Calculated properties

Calculations on the gas-phase dissociation GaF2⁺ → GaF⁺ + F with ωB97M-V//ωB97X-D3(BJ) (remark: not checked against measurements) yield a 0 K dissociation energy of 4.18 eV.
With ωB97M-V//ωB97X-D3(BJ), we obtain for the gas-phase dissociation AlCl2(dmp)⁻ → AlCl(dmp) + Cl⁻ (dmp: 3-dimethylaminopropyl) (remark: not checked against measurements; the ion is at best metastable; a dipole-bound anion wouldn't show in this basis) a 0 K dissociation energy of 1.30 eV.